{"compound": "neodymium oxytungstate", "space_group": "P2_12_12_1, No. 19", "method": "r²SCAN", "mean phonon frequency (Nd) [cm-1]": 140, "mean phonon frequency (W) [cm-1]": 190, "mean phonon frequency (O) [cm-1]": 433}
{"compound": "SrAgF4", "space_group": "C2/m", "system": "at 300 K", "method": "r²SCAN", "lattice thermal conductivity (a) [W/(m K)]": 2.9, "lattice thermal conductivity (b) [W/(m K)]": 3.0, "lattice thermal conductivity (c) [W/(m K)]": 3.3}